## BeTe in F-43m, under (111)[-1-12] shear, all other stress components relaxed
r2SCAN results
bond distance r_Be–Te (bond with the largest elongation, shear strain 0%): 2.452 angstrom
bond distance r_Be–Te (bond with the largest elongation, shear strain 1.4%): 2.452 angstrom
bond distance r_Be–Te (bond with the largest elongation, shear strain 3.5%): 2.454 angstrom
bond distance r_Be–Te (bond with the largest elongation, shear strain 7%): 2.459 angstrom
bond distance r_Be–Te (bond with the largest elongation, shear strain 10.5%): 2.470 angstrom
bond distance r_Be–Te (bond with the largest elongation, shear strain 14%): 2.484 angstrom